1. Cd3SbAs in Cmme, orthorhombic, external pressure of 4.5 GPa: r2SCAN DOS near E_F (about ±0.2 eV) 0.235 states/eV per atom
2. LiMg2Ag in Fm-3m, cubic, -0.75% axial strain in the [111] direction: PW91 DOS near E_F (about ±0.2 eV) 0.342 states/eV per atom, ⟨v_F⟩ 10.35 10⁵ m/s, ΔE vs. the undeformed cell 0.366 meV per atom, uniaxial stress (+ tensile, − compressive) -0.735 GPa
3. fluorite-type lutetium dihydride, -3% biaxial strain parallel to (001), zero out-of-plane strain: PBEsol+D3(BJ) DOS near E_F (about ±0.2 eV) 0.180 states/eV per atom, ⟨v_F⟩ 7.444 10⁵ m/s, ΔE vs. the undeformed cell 14.97 meV per atom, mean in-plane stress (negative in compression) -7.987 GPa
4. Hf in Fm-3m: PBEsol DOS near E_F (about ±0.2 eV) 1.419 states/eV per atom, ⟨v_F⟩ 4.809 10⁵ m/s, polycrystalline shear modulus in the Voigt-Reuss-Hill approximation 48.49 GPa, aggregate Young's modulus Y (VRH) 126.7 GPa, elastic constant C11 148.6 GPa, elastic constant C12 89.18 GPa; vs experimental value: Hf (hcp, P63/mmc): shear modulus = 56 GPa (polycrystal, 298 K); Hf (hexagonal, P63/mmc): Young's modulus = 138 GPa (298 K)
5. Sr2Pt2Cd in Immm, orthorhombic: PBE DOS near E_F (about ±0.2 eV) 0.440 states/eV per atom
6. Y3Cu2 in P6_3/m, hexagonal, +3% biaxial strain parallel to (11-20), zero out-of-plane strain: PBEsol DOS near E_F (about ±0.2 eV) 1.159 states/eV per atom, ΔE vs. the undeformed cell 15.75 meV per atom, mean in-plane stress (negative in compression) 3.567 GPa
7. ordered AlAs0.5Sb0.5 in P4/mmm, tetragonal: PBEsol DOS near E_F (about ±0.2 eV) 0.518 states/eV per atom
8. Cu (copper): PBEsol DOS near E_F (about ±0.2 eV) 0.297 states/eV per atom, ⟨v_F⟩ 10.95 10⁵ m/s, polycrystalline shear modulus in the Voigt-Reuss-Hill approximation 59.35 GPa, aggregate Young's modulus Y (VRH) 159.4 GPa, elastic constant C11 208.8 GPa, elastic constant C44 93.23 GPa; vs experimental value: shear modulus = 44 GPa (fcc), Young's modulus = 130 GPa (fcc), C11 = 168.4 GPa (cubic, single crystal, 298 K), C44 = 75.8 GPa (fcc, single crystal, 298 K)
9. NbSeTe, sheet, -1% biaxial strain in its plane: r2SCAN DOS near E_F (about ±0.2 eV) 0.926 states/eV per atom, ΔE vs. the undeformed cell 2.456 meV per atom, average in-plane stress (tensile positive) -1.068 N/m
10. Co2HfSi2 in I4/mmm, tetragonal, external pressure of 8 GPa: PBEsol DOS near E_F (about ±0.2 eV) 0.467 states/eV per atom
11. ordered Ni3Ga0.5Al0.5 in P4/mmm, tetragonal, under biaxial strain of +3% in the (001) plane: PBE DOS near E_F (about ±0.2 eV) 1.032 states/eV per atom, spin polarization near the Fermi level -26.08 %, largest on-site spin moment 0.180 μB
12. MoTiS3Te in P3m1, trigonal: LDA DOS near E_F (about ±0.2 eV) 0.659 states/eV per atom, largest on-site spin moment 0.185 μB
13. TiSSe, two-dimensional structure, -1.5% in-plane uniaxial strain perpendicular to the shortest lattice vector: WC DOS near E_F (about ±0.2 eV) 0.280 states/eV per atom
14. In3NPAs in P3m1, trigonal: r2SCAN DOS near E_F (about ±0.2 eV) 0.110 states/eV per atom
15. TiTaW2 in Cmm2, orthorhombic: WC DOS near E_F (about ±0.2 eV) 1.116 states/eV per atom, ⟨v_F⟩ 3.650 10⁵ m/s
16. CaFeCO2 in P4/mmm, tetragonal, in the unit cell of SrFeCO2: vdW-DF-C09 DOS near E_F (about ±0.2 eV) 0.363 states/eV per atom, spin polarization near the Fermi level -11.18 %, largest on-site spin moment 1.944 μB